| Crystal | System | Method | Remark | Electron work function [eV] |
|---|---|---|---|---|
| ZrSnSe₄ | 2D form, +0.5% in-plane uniaxial strain perpendicular to the shortest lattice vector | DFT (r2SCAN) | - | 6.1 |
| HfTiSe₂Te₂ | 2D form, biaxial in-plane strain ε = +2% | DFT (PBEsol) | - | 5.0 |
| TaSe₂ | 2D form | DFT (PBE) | - | 4.6 |
| Ge | 2D form | DFT (PBE) | doubtful | 4.7 |
| Y2C2IBr | sheet | DFT (PBEsol) | doubtful | 4.6 |
| VS₂ | 2D form, +3% in-plane uniaxial strain perpendicular to the shortest lattice vector, other dimensions fixed | DFT (r2SCAN) | - | 5.7 |
| MoReS2Se2 | sheet | DFT (LDA) | doubtful | 4.7 |
| SnBi2Se4 | sheet | rev-vdW-DF2 | doubtful | 5.8 |
| FeS | 2D form, +1.5% in-plane uniaxial strain perpendicular to the shortest lattice vector, other dimensions fixed | DFT (r2SCAN) | - | 4.9 |
| ordered SnTe₀.₇₅Se₀.₂₅ | 2D form, same cell size and shape as Ge₄Te₃Se | DFT (PBE) | doubtful | 3.5 |
| WTe₂ | 2D form, +3% in-plane uniaxial strain perpendicular to the shortest lattice vector, other dimensions fixed | DFT (PBEsol) | - | 4.4 |
| CuC₂N₂Se₂ | 2D form, same cell size and shape as CuC₂N₂S₂ | r2SCAN+SOC | - | 5.3 |
| VSnSe₄ | 2D form, +2% in-plane uniaxial strain perpendicular to the shortest lattice vector, other dimensions fixed | DFT (PBE) | - | 5.4 |
| Ti₂Te₂P | 2D form | DFT (PBEsol) | - | 5.0 |
| FeBr2 | sheet | DFT (r2SCAN) | - | 5.2 |
| HgGaSSe | 2D form, biaxial in-plane strain ε = +1% | DFT (PBE) | doubtful | 6.1 |